optB86b-vdW gives a (101) slab of hafnium nickel phosphide Hf₄NiP (space group P4/mcc) (8.0 Å thick film) a theoretical band gap of 0.00 eV.
r2SCAN predicts that the (0001) surface of hexagonal WSi2 (space group P6222) (4.4 Å film) has a surface energy of 2.19 J/m².
HSE06@PBE gives ordered Zn₁.₅Cd₀.₅SnO₄ (space group Pm) a theoretical widest gap near the Fermi level of 2.292 eV and a theoretical gap between filled and empty levels of 2.292 eV.
PBE predicts that neutral V_Si (site 2 of 3) in Si₅C₃Ge₂ (space group C2) (vs. pure elements, 30 atoms/cell) (remark: doubtful: it includes the strain energy of another functional's geometry) has a formation energy of 3.31 eV.
PET-OMat-S (machine-learned potential) gives Co₂SbAsS₂ (001) (space group P2₁) (5.7 Å thick film) a surface energy of 0.67 J/m².
HSE06 gives PbSi3O8 (space group C2) (remark: doubtful) a theoretical widest gap near the Fermi level of 3.686 eV.
rev-vdW-DF2+U gives a neutral O interstitial in HfZrMo2Si2 (space group Pmc21) (24-atom cell) a density of states within about 0.4 eV of the Fermi level of 0.418 states/eV per atom.
PET-OMat-S+D3(BJ) (machine-learned potential) gives Cd₅HgSe₃Te₃ (010) (space group Cm) (20.0 Å thick film) a surface energy of 0.37 J/m².
PBEsol gives Nb₂Co₂NiPtSi₄ (space group C222) a magnetic moment of 0.05 μB per atom.
r2SCAN gives intermetallic RuIr (110) (space group P4/mmm) (11.4 Å thick film) a work function of 5.30 eV.
PBEsol predicts that bcc potassium (001) (7.8 Å thick film) has a work function of 2.14 eV. As measured, K (Im-3m) has a work function of 2.2 eV (approximate value, photoelectric).
r2SCAN+D3(BJ) gives a nanosheet of β-gallium(II) sulfide (3 ML) an electron affinity of 3.93 eV.
PBEsol predicts that Sb_Si (site 5 of 6) in Si₆C₅Ge (space group Cm) (doped with 8.33% antimony) has a lattice constant a of 17.21 Å, a lattice constant b of 3.180 Å, a lattice constant c of 5.350 Å, a mean distance from the doped site to its 4 nearest neighbours of 2.187 Å and a change in volume per atom of 4.135 %.
r2SCAN predicts that ordered Cd₀.₅Hg₀.₅S (100) (space group Pmn2₁) (6.3 Å thick film) has an ionization energy of 6.15 eV.
PBEsol predicts that Pb_Al in LaAlO₃ (lanthanum aluminate) (space group I4/mcm) (substitution level 1/8) has a substitution energy of 9.56 eV.
PBE+D3(BJ) gives a neutral Sb vacancy (site 1 of 3) in BiSb3Te6 (space group Cm) (30-atom cell, from the pure elements) a formation energy of 1.71 eV.